First-principles data

HfSi2O6 (C2/c)
functional: Boltzmann equation in r2SCAN
share of the lattice thermal conductivity that is tunnelling between modes at 300 K by the Boltzmann equation in r2SCAN: 2.73 %
ratio of the best direction's lattice thermal conductivity to the worst's at 300 K by the Boltzmann equation in r2SCAN: 1.54
lattice thermal conductivity in r2SCAN at 300 K in the worst direction: 8.86 W/(m K)
mean width of the phonons, as a share of their frequency, at 300 K by the Boltzmann equation in r2SCAN: 1.10 %
mean lattice thermal conductivity at 300 K by the Boltzmann equation in r2SCAN: 10.75 W/(m K)

IGZO (R3m)
functional: Boltzmann equation in r2SCAN
share of the lattice thermal conductivity that is tunnelling between modes at 300 K by the Boltzmann equation in r2SCAN: 0.99 %
ratio of the best direction's lattice thermal conductivity to the worst's at 300 K by the Boltzmann equation in r2SCAN: 1.51
lattice thermal conductivity in its worst direction at 300 K by the Boltzmann equation in r2SCAN: 16.72 W/(m K)
mean width of the phonons, as a share of their frequency, at 300 K by the Boltzmann equation in r2SCAN: 1.37 %
mean lattice thermal conductivity in r2SCAN at 300 K: 22.4 W/(m K)

ordered Ga0.75Al0.25N (Pm)
functional: Boltzmann equation in r2SCAN
share of the lattice thermal conductivity that is tunnelling between modes at 300 K by the Boltzmann equation in r2SCAN: 0.00 %
ratio of the best direction's lattice thermal conductivity to the worst's at 300 K by the Boltzmann equation in r2SCAN: 1.30
lattice thermal conductivity in its worst direction at 300 K by the Boltzmann equation in r2SCAN: 126.53 W/(m K)
mean width of the phonons, as a share of their frequency, at 300 K by the Boltzmann equation in r2SCAN: 0.30 %
mean lattice thermal conductivity in r2SCAN at 300 K: 141.0 W/(m K)

Zn5SeS4 (I-4m2)
functional: Boltzmann equation in r2SCAN
share of the lattice thermal conductivity that is tunnelling between modes at 300 K by the Boltzmann equation in r2SCAN: 1.00 %
ratio of the best direction's lattice thermal conductivity to the worst's at 300 K by the Boltzmann equation in r2SCAN: 1.31
lattice thermal conductivity in its worst direction at 300 K by the Boltzmann equation in r2SCAN: 14.89 W/(m K)
mean width of the phonons, as a share of their frequency, at 300 K by the Boltzmann equation in r2SCAN: 1.60 %
mean lattice thermal conductivity at 300 K by the Boltzmann equation in r2SCAN: 18.00 W/(m K)
mean lattice thermal conductivity in r2SCAN at 300 K in grains of 20 nm: 3.14 W/(m K)

Y4Hf3O12 (P-1)
functional: Boltzmann equation in r2SCAN
share of the lattice thermal conductivity that is tunnelling between modes at 300 K by the Boltzmann equation in r2SCAN: 7.24 %
ratio of the best direction's lattice thermal conductivity to the worst's at 300 K by the Boltzmann equation in r2SCAN: 1.43
lattice thermal conductivity in its worst direction at 300 K by the Boltzmann equation in r2SCAN: 5.41 W/(m K)
mean width of the phonons, as a share of their frequency, at 300 K by the Boltzmann equation in r2SCAN: 1.92 %
mean lattice thermal conductivity at 300 K by the Boltzmann equation in r2SCAN: 6.42 W/(m K)
mean lattice thermal conductivity in r2SCAN at 300 K in grains of 20 nm: 2.46 W/(m K)

YCu2ScTe4 (P2/m)
functional: Boltzmann equation in r2SCAN+rVV10
share of the lattice thermal conductivity that is tunnelling between modes at 300 K by the Boltzmann equation in r2SCAN: 9.89 %
ratio of the best direction's lattice thermal conductivity to the worst's at 300 K by the Boltzmann equation in r2SCAN: 1.82
lattice thermal conductivity in its worst direction at 300 K by the Boltzmann equation in r2SCAN: 1.33 W/(m K)
mean width of the phonons, as a share of their frequency, at 300 K by the Boltzmann equation in r2SCAN: 3.94 %
mean lattice thermal conductivity at 300 K by the Boltzmann equation in r2SCAN: 1.81 W/(m K)

Zr3SiO8 (P-43m)
functional: Boltzmann equation in r2SCAN
share of the lattice thermal conductivity that is tunnelling between modes at 300 K by the Boltzmann equation in r2SCAN: 6.41 %
ratio of the best direction's lattice thermal conductivity to the worst's at 300 K by the Boltzmann equation in r2SCAN: 1.00
lattice thermal conductivity in its worst direction at 300 K by the Boltzmann equation in r2SCAN: 7.40 W/(m K)
mean width of the phonons, as a share of their frequency, at 300 K by the Boltzmann equation in r2SCAN: 1.68 %
mean lattice thermal conductivity at 300 K by the Boltzmann equation in r2SCAN: 7.40 W/(m K)
mean lattice thermal conductivity in r2SCAN at 300 K in grains of 20 nm: 3.66 W/(m K)

ordered Mg0.25Zn0.75Te (I-42m)
functional: Boltzmann equation in r2SCAN
share of the lattice thermal conductivity that is tunnelling between modes at 300 K by the Boltzmann equation in r2SCAN: 0.83 %
ratio of the best direction's lattice thermal conductivity to the worst's at 300 K by the Boltzmann equation in r2SCAN: 1.06
lattice thermal conductivity in its worst direction at 300 K by the Boltzmann equation in r2SCAN: 12.01 W/(m K)
mean width of the phonons, as a share of their frequency, at 300 K by the Boltzmann equation in r2SCAN: 0.98 %
mean lattice thermal conductivity in r2SCAN at 300 K: 12.5 W/(m K)